First-principles data

Formula  System  Method  Remark  Result
clean RuAl(110) surface  surface Ru atom (bonded to 6 Al and 4 Ru, and to C and Si of the adsorbate; 0.3 Å above the adsorbate-free surface's top heavy atom) beside reacted SiMe3F (split into C2H6FSi (on Ru) and CH3 (on Ru)), 1.00 nm⁻² coverage  r2SCAN ΔSCF on r2SCAN+rVV10 geometries  its lab check passed, but had no case like this; its calibration, in a metal, may not carry over; other products may be lower  Ru 3d5/2 core-level binding energy (CLBE, Fermi-level reference, aligned to one measured peak) 279.15 eV
Ru(0001) with one hcp-bound O atom per four top-layer Ru atoms (2×2 periodicity)  surface Ru atom (bonded to 9 Ru, and to N of the adsorbate; 1.2 Å below the adsorbate-free surface's top heavy atom) beside adsorbed atomic N, 0.99 nm⁻² coverage  PBEsol ΔSCF on r2SCAN+rVV10 geometries  -  Ru 3d5/2 core-level binding energy (CLBE, Fermi-level reference, aligned to one measured peak) 279.91 eV; Ru 3d5/2 binding energy shift relative to the substrate peak -0.08 eV
β-Si3N4(0001) (6.0 NH2/nm², 6.0 NH/nm²)  Ru atom (in C7H9Ru; bonded to 5 C, and to 2 N of the surface) of the adsorbed product of the step N-H* + Ru(EtCp)2 → N-Ru(EtCp)* + EtCpH, 0.67 nm⁻² coverage  PBEsol ΔSCF on r2SCAN+rVV10 geometries  its lab check passed, but had no case like this; its calibration, in a metal, may not carry over; the product may have lower forms; less sure for a transition metal in a compound  Ru 3d5/2 core-electron binding energy (CEBE) from the adsorbate-free substrate's vacuum level on a scale anchored to one measured line 284.07 eV
TiN(111) with a mixed O/OH termination (O:OH = 2:1) filling all sites of the next N layer  Ru atom (bonded to 4 O) of intact adsorbed RuO4, 1.08 nm⁻² coverage  RPBE ΔSCF on r2SCAN+rVV10 geometries  its lab check passed, but had no case like this; an idealized termination; partly dissociated, with a bond stretched by over 18%; its calibration, in a metal, may not carry over; a bond of the surface opens; less sure for a transition metal in a compound  Ru 3d5/2 core-level binding energy (CLBE, Fermi-level reference, aligned to one measured peak) 281.53 eV